First-principles data

We ran r²SCAN on RuCu2Al (space group P-3m1) (remark: without LO-TO splitting) and found that its top optical phonon is 323 cm-1.
We ran PBEsol on Zr2CP (space group P-3m1) (remark: without LO-TO splitting) and found that its top optical phonon is 517 cm-1.